compound & symmetry & system & theory & remark & result \\
\hline
rhenium boride (ReB) & P-6m2 & - & r2SCAN & - & ratio of the second-largest to the largest principal plasma energy 0.78; solar absorptance of a flat surface 43 %; visible light transmittance of a film 10 nm thick 25 %; localized surface plasmon resonance quality factor −ε_1/ε_2 at 633 nm 0.19; reflectance (633 nm) 62 %; polarization contrast in reflectance at 633 nm 14 points \\
niobium rhenium telluride (NbReTe) & F-43m & (110) face & r2SCAN & - & WF 3.87 eV \\
Sn(O2)2 & I4_1/amd & - & r²SCAN+rVV10 & - & ρ_calc 3.94 g/cc; decomposition energy ΔE_d (compound minus competing phases) 878 meV/atom; cohesive energy E_c 3.29 eV/atom \\
(111)-oriented double perovskite Cs2KBiF6 surface & - & - & r²SCAN+rVV10 & perhaps lowered by a distortion & specific surface energy 0.37 J/m2 \\
potassium technetium oxide (K3Tc4O12) & Im-3m & - & r²SCAN+rVV10 & - & ρ_calc 5.17 g/cc; decomposition energy ΔE_d (compound minus competing phases) 61 meV/atom; cohesive energy E_c 5.12 eV/atom; density of states at the Fermi energy 0.35 per eV per atom \\
Zr-Ta-Pt-Zn compound ZrTaPt2Zn2 & Pmmn & - & r2SCAN & - & volume per atom 16.7 Å^3/atom \\
Li3Hf3Ta2Co5Ge5 & C2 & - & HSE06 & - & calculated VBM–CBM gap 1.66 eV \\
Mg2RhSi2 & C2/m & (31-1) surface & r2SCAN & - & WF 4.12 eV \\